## clean TiO2-terminated tetragonal SrTiO3(001) surface after substitution of 5.0 O nm⁻² by 2 Cl each, surface area of 1.21 nm² per cell
r2SCAN+rVV10 results
remark: a rebuilt layer, which a real surface needn't reach; from a provisional projection
mean ICOHP of the intact back bonds to O before the modification (surface Ti bonded to 1 Cl of the added atoms): -4.76 eV
mean ICOHP of the intact back bonds to O after the modification (surface Ti bonded to 1 Cl of the added atoms): -4.68 eV

## initially bare α-MoO3(010), after replacing 7.0 O per nm² by S, surface area of 1.29 nm² per cell
r2SCAN+rVV10 results
remark: from a provisional projection; the slab may be too thin
mean ICOHP of the intact back bonds to O before the modification (surface Mo bonded to 1 S of the added atoms): -5.58 eV
mean ICOHP of the intact back bonds to O after the modification (surface Mo bonded to 1 S of the added atoms): -5.72 eV